Simulation summary

| crystal | method | remark | upper bound on log10(k∞/s⁻¹) at 200 °C | upper bound on log10(k∞/s⁻¹) at 300 °C | upper bound on log10(k∞/s⁻¹) at 400 °C |
|---|---|---|---|---|---|
| gas-phase reaction TiMe3 → TiMe2 + Me | a collision-limit estimate on ωB97M(2)//PBE0-D3(BJ) | not checked against measurements | -12.3 | -7.1 | -3.4 |
| gas-phase reaction Hf(NEtMe)4 → Hf(NEtMe)3 + NEtMe | a collision-limit estimate on ωB97M(2)//PBE0-D3(BJ) | not checked against measurements | -23.4 | -15.7 | -10.3 |
| the gas-phase reaction InCl3(NH3) → InCl3 + NH3 | a collision-limit estimate on ωB97M(2)//PBE0-D3(BJ) | not checked against measurements | 3.5 | 5.9 | 7.5 |
| gas-phase reaction TaO(OMe)3 → TaO(OMe)2 + OMe | a collision-limit estimate on ωB97M-V//PBE0-D3(BJ) | not checked against measurements | -32.3 | -23.2 | -16.9 |